First-principles data

m-ZrO₂(-111) hydroxylated with 4.5 bridging OH nm⁻², reaction O-H* + Ru(EtCp)(NC4H4) → O-Ru(EtCp)* + pyrrole (Ru(EtCp)(NC4H4) = (ethylcyclopentadienyl)(pyrrolyl)ruthenium), supercell area 1.33 nm², p_gas = 10 Pa by transition-state theory on HSE06-D3(BJ)//r²SCAN+rVV10 (remark: not checked against measurements) → Ea,des of the gaseous product at 250 °C (Arrhenius) 1.15 eV, 250 °C desorption rate constant of the gaseous product, as log10(k/s⁻¹) 5.5
solid Zr(C12H26N2O2)(OiPr)2 (C12H26N2O2 has SMILES CN(CCN(C)CC(C)(C)[O-])CC(C)(C)[O-]), molecular crystal, SG P-1, 2 f.u./primitive cell, hypothetical packing modeled on the Ti analog by PBE0-D4//rev-vdW-DF2 (remark: the same calculation in rev-vdW-DF2 missed its lab check on differences between like compounds) → sublimation energy excluding zero-point and thermal contributions 99.1 kJ/mol, subl. enthalpy (298 K, ΔE_static − 2RT approximation) 94.2 kJ/mol, D4 vdW part of the vibrationless sublimation energy 114.1 kJ/mol
tetragonal BaTiO3 (P4mm), Cu on Ba's site by r²SCAN with HSE06 band edges (remark: the perfect host is probably unstable at 0 K; this method missed its lab check) → highest stable charge state 1 e, lowest stable charge state q -1 e
amorphous In-Ga-Zn oxide (In:Ga:Zn = 1:2:1), 99 O atoms, defect-free, quenched sample 1 by r2SCAN meta-GGA (remark: not checked against measurements; a learned potential made the glass) → average initial-state O 1s binding energy shift of the 11 atoms bonded to 2 Ga and 1 Zn, relative to the average over all O atoms -0.09 eV, average initial-state O 1s binding energy shift of the 3 atoms bonded to 2 Ga and 2 Zn, relative to the average over all O atoms -0.04 eV, mean O 1s core-level binding-energy shift in the initial-state approximation for the 8 sites bonded to 3 Ga, with respect to the mean of all O sites 0.14 eV, average initial-state O 1s binding energy shift of the 3 atoms bonded to 3 Ga and 1 Zn, relative to the average over all O atoms -0.01 eV, average initial-state O 1s binding energy shift of the 3 atoms bonded to 1 Ga and 3 Zn, relative to the average over all O atoms -0.21 eV, average initial-state O 1s binding energy shift of the 8 atoms bonded to 2 In and 1 Ga, relative to the average over all O atoms -0.30 eV
single tungsten adatom on the clean tantalum-terminated (0001) surface of θ-TaN by RPBE (remark: the same calculation in r2SCAN+rVV10 missed its lab check on barriers) → Ed (hopping, easiest direction) 0.332 eV
monoclinic HfO₂ (P2₁/c, no. 14), Ti-on-Hf substitution next to a N-on-O substitution, charge +2, at a 3-fold site of O, C1 symmetry, local vibrational mode: the only one, mainly a stretch of O-N by HSE06 at r²SCAN's lattice (remark: its lab check passed, but had no case like this) → harmonic frequency 1064 cm-1
alpha-cristobalite SiO₂ (101) surface, single silanol coverage 4.9 /nm², reaction O-Sn(NMe2)3* + O3 → O-Sn(NMe2)2(NMeCH2-OOOH)* (oxidant's insertion; following O-H* + Sn(NMe2)4 → O-Sn(NMe2)3* + HNMe2; the grafted Sn is bonded to one O of the surface), in-plane supercell area 1.63 nm² by transition-state theory on RPBE//r²SCAN+rVV10 (remark: not checked against measurements; a higher saddle may lie on the way; a lower path may exist; one determinant describes ozone poorly) → base-10 logarithm of the per-site rate (s⁻¹, per free site) of barrier crossing from the gas at 1 Torr and 300 °C 2.2, base-10 logarithm of the per-site rate (s⁻¹, per free site) of barrier crossing from the gas at 1 Torr and 400 °C 2.1
monolayer BN on a polar monolayer of α-In2Se3-type Ga2Se3, √7×√7 on √3×√3 cells, rotated by 11°, the polar layer strained to fit, the polar layer's dipole towards BN, which lies on its fourfold side by HSE06 on r²SCAN+rVV10 geometries (remark: not checked against measurements) → computed band gap Eg 1.79 eV